Na3MnP2 (Ibam) by DFT-PBE -> magnetization M 0.00 μB per atom
BaCuNiP2 (I-4m2) by DFT-PBEsol -> density of states N(E) averaged over approximately EF ± 0.2 eV 0.590 states/eV per atom
AlBAs2 (Cm) by DFT (LDA) -> formation enthalpy 0.11 eV/atom
rutile-type ZrO2 (P42/mnm) by HSE06@PBE -> calculated band gap Eg 5.61 eV; vs observed: ZrO2 (phase not stated): band gap = 5.7 eV (approximate)
wurtzite magnesium oxide, -1.6% axial strain in the [1-100] direction by DFT-PBEsol -> elastic strain energy 1.047 meV atom⁻¹, tension-positive uniaxial stress -1.721 GPa
PtPd2NiSi4 (Pm) by DFT-PBE -> density of states N(E) averaged over approximately EF ± 0.2 eV 0.264 states/eV per atom
RbScRu2O6 (I-42m) by DFT-PBE (remark: doubtful: it includes the strain energy of another functional's geometry) -> formation enthalpy -1.47 eV/atom
RbCuTiN2 (P-4m2), -1.6% biaxial strain in the (110) plane by DFT-PBEsol -> elastic strain energy 5.328 meV atom⁻¹, mean in-plane stress (negative in compression) -3.219 GPa